DFT results

PBEsol on rescaled r2SCAN geometries predicts that P bound to the Rh vacancy in rhodium aluminide (space group Pm-3m) (P next to 8 Al and 6 Rh, including the vacancy's formation, P taken from P2 gas, removed Rh referred to the pure element) (remark: not checked against measurements) has a solution energy E_sol excluding zero-point energy of 2.15 eV and an E_sol incl. r2SCAN ZPE of 2.16 eV.
r2SCAN+rVV10 on rev-vdW-DF2 geometries gives an ordered monolayer of the carboxylic acid C9H18O2 (R-COOH → RCOO* + H*, R = octyl, H* on a surface anion) on pristine α-Al2O3(1-102) (4.11 molecules per nm², 1 per cell) (remark: this kind of calculation missed its lab check; such changes were mostly too negative) a work function change upon coating (vacuum level shift, no band bending) of -1.44 eV.
rev-vdW-DF2//r2SCAN+rVV10 gives the reaction O-InMe2* + O3 → O-InMe(CH2-OOOH)* (oxidant's insertion; following O-H* + InMe3 → O-InMe2* + CH4; the grafted In is bonded to one O and one OH of the surface) on hydroxylated bixbyite In2O3(111) with 3.4 bridging OH/nm² (1.78 nm² cell) (remark: not checked against measurements; a higher saddle may lie on the way; a lower path may exist; one determinant describes ozone poorly) an activation barrier from the adsorbed state of 0.81 eV, an E_TS relative to separated reactants of 0.30 eV, an activation energy of the reverse reaction of 2.42 eV and an overall energy barrier (largest rise from any state to a later one) of 0.81 eV.
r2SCAN+rVV10//rev-vdW-DF2 predicts that the reaction CH3OH* → CH2OH* + H* on Ru(0001) precovered with 1.9 (MeCp) per nm² (1.59 nm² cell) (remark: not checked against measurements) has a reaction energy E_rxn, non-interacting separate adsorbates of -0.46 eV.